{"formula": "niobium nitride", "sg": "Fm3̄m, cubic", "case": "compression ∥ [111], all other σij = 0", "xc": "GGA-PBEsol", "remark": "in r2SCAN the structure is unstable, or nearly so, even before it's strained", "true stress in compression at 0.8% strain [GPa]": 1.57, "true stress in compression at 2% strain [GPa]": 4.23, "true stress in compression at 4% strain [GPa]": 10.0, "true stress in compression at 6% strain [GPa]": 16.6, "true stress in compression at 8% strain [GPa]": 22.2, "true stress in compression at 10% strain [GPa]": 27.5}